| formula | method | remark | interfacial distance [Å] | interfacial dipole shift [eV] |
|---|---|---|---|---|
| MoO3/HfNBr heterobilayer | r2SCAN+rVV10 | unreliable, as it has next to no gap | 2.951 | 0.399 |